According to r2SCAN ΔSCF on r2SCAN+rVV10 geometries, a C atom (in C2H5Al; bonded to 3 H and Al) of reacted AlMe2Cl (split into C2H5Al (on Ta), H (on Ta) and Cl (on Ta)) on adsorbate-free Ta(110) (0.81 nm⁻² coverage) (remark: not checked against measurements; other products may be lower) has an initial-state part of the C 1s shift (relative to C bonded to 3 H and Al in gaseous AlMe2Cl, after adding the adsorbate-free surface's work function) of 0.50 eV.
According to r2SCAN ΔSCF on r2SCAN+rVV10 geometries, a C atom (bonded to 3 H and Si; one of 3 alike) of intact adsorbed SiMe3F on 0.25 ML O(fcc)/Ir(111)-(2×2) (0.98 nm⁻² coverage) (remark: not checked against measurements) has an initial-state part of the C 1s shift (relative to C bonded to 3 H and Si in gaseous SiMe3F, after adding the adsorbate-free surface's work function) of 0.86 eV.